First-principles data

When the etch step *RuO2 + *Cl → RuO2Cl(g) (the Ru is an adatom, and takes Cl from the terrace) on Ru(0001) + 6.0 Cl nm⁻² (terrace) (1.01 nm² supercell) is calculated with RPBE//r2SCAN+rVV10 (remark: not checked against measurements; the open-shell product is less sure), the ΔE to the separated products is 2.20 eV, the desorption energy (E_des) of the gas-phase product is 1.81 eV and the product desorption energy, starting from its lowest-energy adsorption mode found is 2.22 eV.